A vacancy of In in InGaZnO4 (P2/m) (Ga and Zn ordered in rows, charge -3, on the In site with 6 O at 2.15 to 2.21 Å) was studied in DFT-r2SCAN, where its O Bader charge averaged over 2 atoms located 2.4 Å from the center of the defect equals -1.26 e, its O Bader charge averaged over 4 atoms located 2.5 Å from the center of the defect equals -1.29 e, its In Bader charge averaged over 6 atoms located 3.2 Å from the center of the defect equals 1.93 e, its O Bader charge averaged over 2 atoms located 3.3 Å from the center of the defect equals -1.30 e and its Zn Bader charge averaged over 2 atoms located 3.5 Å from the center of the defect equals 1.32 e.
The Mg-C pair (Mg_{Si}–C_{O}) in α-quartz silica (charge 0, spin 1, about C1 symmetry, nucleus: Si with 4 O at 1.59 to 1.69 Å, 2.75 Å from the atom with the most spin) was studied in r2SCAN on HSE06 geometries (remark: the ground state is unsure; the isotropic part lacks core polarization), where its isotropic part of the ²⁹Si hyperfine tensor equals -25.7 MHz and its b(²⁹Si) (A∥ = a + 2b) equals -1.86 MHz.